Calculated properties

BN* → B* + N* on Ir(111)
functional: rev-vdW-DF2
remark: not checked against measurements
reaction energy (each species adsorbed separately): -0.40 eV

alpha-phase Al2O3 with a clean exposed (0001) plane, ordered monolayer of the carboxylic acid C13H23F3O2 (R-COOH → RCOO* + H*, R = 12,12,12-trifluorododecyl, H* on a surface anion)
functional: rev-vdW-DF2
remark: not checked against measurements; a small difference, which magnifies errors
reaction energy per added molecule (on going from 2.56 to 3.41 per nm², negative if favourable): -3.9 eV

free-standing monolayer WSe2 (2H) under 2% biaxial compression
functional: HSE06
remark: such values missed their lab check
valence band maximum relative to the vacuum level: -5.40 eV

the reaction SiH4* + Br* → SiH3* + HBr* on Si-terminated Mo3Si(110)
functional: RPBE//rev-vdW-DF2
remark: not checked against measurements
reaction energy (each species adsorbed separately): 1.10 eV

Rh 3-atom cluster supported on TiN(111) with a complete F layer occupying the next layer of N sites, lowest form found, including any reaction with the surface
functional: r2SCAN+rVV10
remark: it reacts with the surface, and a lower structure may well be missing; an idealized termination
shortest Rh-Rh distance within the cluster: 2.67 Å
shortest distance to a surface F atom: 2.21 Å
net Bader charge on the cluster: -1.37 e
net Hirshfeld spin moment on the cluster: 0.0 μB
adhesion energy against the free cluster frozen in this shape (positive if bound): 6.09 eV

gas-phase reaction Nb(NtBu)(NEt2)3 + H2O → Nb(NtBu)(NEt2)2(OH) + HNEt2
functional: transition-state theory on PBE0-D3(BJ)
remark: not checked against measurements; the reactants first form a complex; the barrier from the reactants' complex may be much higher
log10 of the rate per molecule in s⁻¹ under 100 Pa of the co-reactant (200 °C): 1.7
log10 of the rate per molecule in s⁻¹ under 100 Pa of the co-reactant (300 °C): 1.7
log10 of the rate per molecule in s⁻¹ under 100 Pa of the co-reactant (400 °C): 1.7

N on O's site in amorphous Ga-Zn oxide (Ga:Zn = 1:5), Fermi level at the conduction band minimum, against ½N2 and ½O2
functional: HSE06 (relaxed in HSE06)
remark: a learned potential made the glass; not checked against measurements, and a related check on crystals missed
standard deviation over sites of the formation energy (charge +1): 0.58 eV
standard deviation over sites of the formation energy (charge 0): 0.17 eV
standard deviation over sites of the formation energy (charge -1): 0.28 eV

first transition state in the aqueous cleavage of the Si-N bond of Si(NH2)3-NH2 (a cluster model of silicon nitride) by acetic acid, 3 further explicit waters, etchant at 1 mol/L, associative path; at this point: Si-O forms
functional: B3LYP-D4/C-PCM
Si-N distance (bond to the leaving group): 1.853 Å
magnitude of the imaginary frequency: 87 cm-1
Si-O distance (forming bond): 2.227 Å
angle between the forming bond and the bond to the leaving group: 84 degrees

a-In–Ga–Zn–O with cation ratio In:Ga:Zn = 1:3:6, Ga atom (bonded to 4 O; 3.28 Å from the defect) at an O vacancy holding one H (charge -1; as H on metal; the missing O was bonded to 1 Ga and 2 Zn; nearest metals Ga at 1.5 Å, Zn at 1.7 Å, Zn at 1.8 Å, Zn at 2.7 Å and Ga at 3.3 Å)
functional: r²SCAN
remark: not checked against measurements; a learned potential made the glass; metals trap two of the electrons, and in HSE06 such forms are almost never as stable as charge +1; without the cell's charged background, about 0.2 eV higher per unit of positive charge; with the core hole its sign may differ
initial-state Ga 1s binding-energy shift (relative to its element's mean in the defect-free film): 0.08 eV
initial-state Ga 1s binding-energy shift (relative to the same atom without the defect): 0.10 eV

a free-standing (110) film of 2 cation layers cut from tetragonal (P42/nmc) Hf0.5Zr0.5O2, indexed on a 3.6 × 3.6 × 5.2 Å cell, Hf and Zr in alternate planes, bare, held to its symmetry
functional: HSE06 on r2SCAN+rVV10 geometries
remark: this method missed its lab check; keeps its phase only while its symmetry is held; the k-mesh can miss a band edge
ionisation energy (from the bulk band edge, mean of both faces): 9.50 eV

amorphous InGaZnO4 (cooled at 3 K/ps), Zn atom (bonded to 4 O at 1.87 to 2.12 Å), defect-free, quenched sample 5
functional: r2SCAN with semicore states
remark: such values missed their lab check; a learned potential made the glass
quadrupole coupling C_Q of ⁶⁷Zn: 30.7 MHz

the gas-phase dissociative ionization e⁻ + HfCl2(OH)2 → HfCl2(OH)⁺ + OH + 2 e⁻
functional: B2GP-PLYP-D3(BJ)//ωB97X-D3(BJ)
remark: not checked against measurements
thermochemical threshold energy at 0 K: 13.10 eV

ion-pair production in the gas phase (e + SiF(OSiH3) → SiF⁺ + SiH3O⁻ + e)
functional: CCSD(T)//ωB97X-D3(BJ)
remark: not checked against measurements
thermochemical threshold energy at 0 K: 9.83 eV

the reaction CNH* → NH* + C* on Ru(0001)
functional: rev-vdW-DF2
remark: not checked against measurements
reaction energy (each species adsorbed separately): -0.97 eV

Langmuir–Hinshelwood reaction Si2H6* + Cl* → SiH3SiH2* + HCl* on the Si termination of PtSi(011) (axis convention b < a < c)
functional: optB88-vdW//rev-vdW-DF2
remark: the same calculation in rev-vdW-DF2 missed its lab check; only an estimate, as no saddle converged
activation barrier from the separately adsorbed reactants: 0.82 eV

single Mn atom on suspended monolayer h-BN with a B monovacancy, 6% biaxial tension applied
functional: HSE06+rVV10 on r2SCAN+rVV10 geometries
remark: not checked against measurements; this method shows no barrier at that structure
barrier to pass through the sheet from where it lands: -0.01 eV

aqueous-phase reaction of HF2⁻ with Si(SiH3)2(OH)-SiH3 (Si cluster model) that breaks the Si-Si bond, 2 further explicit waters, etchant at 1 mol/L, associative path
functional: ωB97M-V/SMD//B3LYP-D4
remark: this method missed its lab check
Gibbs energy of the reactant complex relative to the separated reactants (25 °C): 18.3 kJ/mol
Gibbs energy of the first transition state relative to the separated reactants (Si-F forms and 2 H transfers, 25 °C): 54.6 kJ/mol
Gibbs energy of the first intermediate relative to the separated reactants (adduct, 25 °C): 31.4 kJ/mol
Gibbs energy of the second transition state relative to the separated reactants (Si-Si breaks, 25 °C): 73.3 kJ/mol
Gibbs energy of the second intermediate relative to the separated reactants (with the bond broken and a new group on the center, 25 °C): 65.2 kJ/mol
Gibbs energy of the product complex relative to the separated reactants (25 °C): -98.8 kJ/mol

beta-Si3N4 (No. 176), Al at an interstitial site, charge +3, no free-carrier scattering, 1e20 defects/cm³, averaged over directions
functional: PBEsol (partly with r2SCAN force constants) + T-matrix and Boltzmann transport
remark: the same calculation in r2SCAN missed its lab check on dopants that give free carriers; the defect's scattering is probably a little low; this method makes the pure crystal's conductivity far too high
lattice thermal conductivity at 300 K (with only the defect's force-constant change, as if it had no mass): 105 W/(m K)

decomposition of chemisorbed or physisorbed AlCl2 to surface-bound AlCl and Cl on Al/Co-terminated CoAl(110)
functional: rev-vdW-DF2
Al-Cl distance in the transition state (breaking bond): 2.54 Å
magnitude of the transition state's imaginary frequency (rigid slab): 17 cm-1
net Bader charge on the adsorbate in the transition state: 0.26 e
zero-point correction to the forward barrier: -0.01 eV

the reaction Rh(acac)(CO)2* → Rh(CH3C(O)CHC(CH2)O)(CO)2* + H* on Rh(111) precovered with 23.5 B per nm², 1.57 nm² cell, acac: acetylacetonate
functional: harmonic transition-state theory on r2SCAN+rVV10//rev-vdW-DF2
remark: the same calculation in rev-vdW-DF2 missed its lab check on clean surfaces' barriers; the surface itself rearranges; the layer has a lower arrangement that the search missed; the barrier may be too high, as the path starts above the reactants' lowest state; the search may have missed a lower arrangement of the layer; the slab's lower magnetic state isn't used; may be too fast, as any rise to the separated fragments isn't counted
log10 of the forward rate constant in s⁻¹ (200 °C): -12.6
log10 of the forward rate constant in s⁻¹ (300 °C): -8.4
log10 of the forward rate constant in s⁻¹ (400 °C): -5.4

the aqueous half-reaction [RuF(OH)2(H2O)3]⁺ + e⁻ ⇌ [RuF(OH)2(H2O)3]
functional: PBE0-D3(BJ)/SMD//B3LYP-D4 with 12 explicit outer waters
remark: the method's mean absolute error on like measurements is 0.19 V
standard reduction potential vs SHE: 0.70 V

a-SiO2 with an OH site density of 4.1 sites/nm², reaction O-[C4H12NSi]* + Ru(EtCp)2 → O-Ru(EtCp)* + [C4H12NSi]EtCp (Ru(EtCp)2 = bis(ethylcyclopentadienyl)ruthenium) at a full inhibitor layer of bis(dimethylamino)dimethylsilane (bound by SiMe2(NMe2)2 + H* → SiC4H12N* + C2H7N; 2.1 per nm²), less one molecule per cell,, 1.45 nm² cell
functional: optB88-vdW//r2SCAN+rVV10
remark: not checked against measurements; one patch of a glass that a learned potential made; the reference layer relaxed to a lower form; the slab has a lower form
reaction energy (from the separated reactants to the adsorbed products): 1.85 eV
reaction energy (from the separated reactants to the separated products): 3.34 eV

the reaction TiBr3* → TiBr2* + Br* on Si-terminated TiSi(210) (axes b < c < a)
functional: r2SCAN+rVV10//rev-vdW-DF2
remark: this method puts whole depositions too far uphill
reaction energy (each species adsorbed separately): 0.52 eV

Si(100)-(2×1), with one H on each dimer atom versus methylated amorphous SiO2 (a model of SiOCH), with 2.8 Si-CH3 and 1.4 OH per nm², initial uptake of SiH2I2 after the inhibitor (dimethylamino)trimethylsilane (100 Pa; a layer with a one-molecule gap in each cell wherever it stays, which leaves SiOCH with none), precursor at 10 Pa
functional: transition-state theory on HSE06-D3(BJ)//r2SCAN+rVV10 (no better than guessing on published processes)
remark: r2SCAN+rVV10 missed its lab check on sticking probabilities; first steps on ideal surfaces, not a film's selectivity; one patch of a glass that a learned potential made; the limits are for a further step that takes 1 s or no time; the slab may have a lower form; this approach missed its lab check on selectivity; uptake on H-terminated Si is rough
lower limit of log10 of the uptake rate on H-terminated Si over that on SiOCH (250 °C): -6.1
lower limit of log10 of the uptake rate on H-terminated Si over that on SiOCH (400 °C): -4.3
lower limit of log10 of the uptake rate on H-terminated Si over that on SiOCH (550 °C): -3.2
upper limit of log10 of the uptake rate on H-terminated Si over that on SiOCH (250 °C): -4.1
upper limit of log10 of the uptake rate on H-terminated Si over that on SiOCH (400 °C): -2.8
upper limit of log10 of the uptake rate on H-terminated Si over that on SiOCH (550 °C): -1.9